Calculated properties

Co1 In1 Sc2 (102) (P4/mmm), terminated by Sc over CoIn by DFT-r2SCAN -> work function 3.79 eV
Al18 Mg3 Mo2 (100) (Fd-3m), terminated by 2 Al over 4 Al (out of MgAl<sub>4</sub>) and 2 Al by DFT-r2SCAN -> work function 4.57 eV
Ca2 Ga8 Y1 (114) (Immm), terminated by Ga over Ga, Ga and Ca by DFT-r2SCAN -> work function 3.96 eV
Cu4 Sn4 Y3 (011) (Immm), terminated by YCu over Sn by DFT-r2SCAN -> work function 3.96 eV
Mg2 Pt1 Si1 (10-10) (P6<sub>3</sub>/mmc), terminated by Mg<sub>2</sub>Pt over Mg<sub>2</sub>Pt by DFT-r2SCAN -> work function 3.64 eV
Ag8 Al4 La1 (110) (I4/mmm), terminated by a half-occupied layer of Al over 2 Ag by DFT-r2SCAN -> work function 4.40 eV
Mg3 Ru2 (111) (P4<sub>1</sub>32), terminated by 3 Ru over Ru by DFT-r2SCAN -> work function 4.07 eV
Al1 Cu1 (100) (Pmma), terminated by Al1 Cu1 over Al1 Cu1 by DFT-r2SCAN -> work function 4.53 eV
Cu1 Sn3 Zr5 (0001) (P6<sub>3</sub>/mcm), terminated by Zr<sub>2</sub>Cu over Zr<sub>3</sub>Sn<sub>3</sub> by DFT-r2SCAN -> work function 3.08 eV
Pt2 Si1 Tb1 (010) (Pnma), terminated by Pt over Pt by DFT-r2SCAN -> work function 4.56 eV
Ga3 La2 Ru2 (010) (P-1), terminated by La over Ga by DFT-r2SCAN -> work function 1.99 eV
La3 Pt4 (11-20) (R-3), terminated by La over 2 Pt by DFT-r2SCAN -> work function 2.57 eV